Calculated properties

## 4H-SiC (P63mc), Cl on C's site next to a vacancy of C, 4H polytype, charge +2, spin 1/2, on the quasi-cubic site of C and the quasi-cubic site of C, about C1 symmetry, nucleus: C with 4 Si at 1.87 to 2.04 Å, 3.41 Å from the atom with the most spin
hybrid DFT (HSE06) results
isotropic HFCC for ¹³C: 40.2 MHz
axial component b of the carbon-13 hyperfine tensor (A∥ = a + 2b): 4.26 MHz
N↑ − N↓ in the atom's Voronoi cell: 0.047 electrons
local s-channel spin population (PAW-sphere projection): 0.006 electrons
integrated p spin density inside the atomic PAW sphere: 0.024 electrons